Calculated properties

A neutral vanadium-on-Mo antisite defect in MoVB4 [Pmmm] (24-atom cell, chemical potentials of the pure elements) was studied in LDA (remark: doubtful: it includes the strain energy of another functional's geometry), where its formation energy E_f equals -1.35 eV.